First-principles data

Compound & Space group & Theory & Softest optical mode frequency at q = 0 (negative if unstable) [cm^-1] \\
\hline
TiNb$_3$B$_4$ & Pmm2, no. 25 & PET-OMat-S (machine-learned potential) & 160.9 \\